rev-vdW-DF2 gives SiHCl* on NiSi(010) (Ni/Si termination, cell with b < a < c) (remark: this method missed its lab check) a formation energy taking SiH4(g), HCl(g) and H2(g) as reference states of -2.00 eV. optB88-vdW//rev-vdW-DF2 gives Al(acac)(CH3) on the Al/Ir-terminated IrAl(110) surface (acac: acetylacetonate) (remark: the same calculation in rev-vdW-DF2 missed its lab check) a formation energy ΔEf with respect to solid aluminum and gaseous CH4, H2O and H2 of 1.47 eV. r2SCAN+rVV10//rev-vdW-DF2 predicts that Mo(CO) on Mo(321) with 10.8 preadsorbed N atoms per nm² (supercell area of 1.11 nm²) (remark: the same calculation in rev-vdW-DF2 missed its lab check on clean surfaces; the surface itself rearranges; the layer has a lower arrangement that the search missed; the search may have missed a lower arrangement of the layer) has a formation energy ΔEf with respect to solid molybdenum and gaseous CH4, H2O and H2 of 0.91 eV and a weakening of adsorption relative to the clean surface (positive if weaker) of 0.02 eV. HSE06 (relaxed in HSE06) gives N_O in amorphous In-Ga-Zn-O (In:Ga:Zn = 1:3:2) (where the host O had bonds of 1.89 Å to Ga and 1.99, 1.99 and 2.00 Å to Zn, Fermi level at the bottom of the conduction band, with respect to 1/2 N2 and 1/2 O2) (remark: a learned potential made the glass; not checked against measurements, and a related check on crystals missed; one site in one model) an E^f (q = +1) of 5.74 eV, an E^f (q = 0) of 5.07 eV and an E^f (q = -1) of 3.83 eV. rev-vdW-DF2 gives CHCC adspecies on the Si-terminated (011) surface of IrSi (cell axes b < a < c) (remark: this method missed its lab check) a formation energy relative to CH4(g) and H2(g) of 5.25 eV. optB88-vdW//rev-vdW-DF2 gives Al/Co-terminated CoAl(110) with adsorbed PF2 (remark: the same calculation in rev-vdW-DF2 missed its lab check) a formation energy taking HF(g), PH3(g) and H2(g) as reference states of -2.90 eV. hybrid DFT (HSE06) predicts that O vacancy in the vicinity of the a-In3GaZn2O8/a-HfO2 interface (0.1 Å from interface 2 in a-HfO2, coordinated by 2 Hf and 1 Zn, EF at the a-In3GaZn2O8 VBM, chemical potential referenced to O2 molecules) (remark: one site in one model; not checked against measurements) has a defect formation energy E_f for q = 0 of 5.32 eV. DFT (r2SCAN) gives O at an interstitial site in amorphous In-Ga-Zn oxide (In:Ga:Zn = 1:3:6 at. ratio) (at a site where it rests at charge 0 as a peroxide ion, with O bonded to Ga at 1.92 Å, Zn at 2.13 Å, Zn at 2.19 Å, and O bonded to Zn at 2.08 Å, Ga at 2.08 Å, Fermi level at the conduction band minimum, against ½O2) (remark: a learned potential made the glass; not checked against measurements, and a related check on crystals missed; a single hole may be bound too weakly; one site in one model; a lower form of another sort isn't counted; the holes would rather be in the valence band) an E^f (q = -1) of -0.01 eV. r2SCAN+rVV10//rev-vdW-DF2 predicts that AlHCl adsorbed on the Rh(111) surface (remark: the same calculation in rev-vdW-DF2 missed its lab check; a bond is so stretched that an adsorbate may be little more than its pieces; some starts fell apart, so it may be short-lived; the slab's lower magnetic state isn't used) has an energy of formation from Al(s) and HCl(g) of -3.68 eV. DFT (r2SCAN) predicts that Cl_O in amorphous In-Ga-Zn-O (In:Ga:Zn = 1:2:1) (site-averaged, EF at the CBM, relative to ½Cl2 and ½O2) (remark: a learned potential made the glass; not checked against measurements) has an E^f (q = +1) of 1.37 eV. r2SCAN+rVV10//rev-vdW-DF2 gives C adatom on Hf/N-terminated HfN(100) (remark: the same calculation in rev-vdW-DF2 missed its lab check; the program warned about an electronic state) a formation energy relative to CH4(g) and H2(g) of 2.62 eV. HSE06 (relaxed in HSE06) gives oxygen interstitial defect in a-Ga-Zn-O, Ga/Zn = 2/1 (at a site where it rests at charge 0 as a peroxide ion, with O bonded to Ga at 1.89 Å, Zn at 2.10 Å, and O bonded to Ga at 1.95 Å, Zn at 2.16 Å, Zn at 2.22 Å, Fermi level at the conduction band minimum, against ½O2) (remark: a learned potential made the glass; not checked against measurements, and a related check on crystals missed; one site in one model; includes a lasting rearrangement of the glass) an E^f (q = 0) of 1.02 eV and an E^f (q = -2) of -2.42 eV.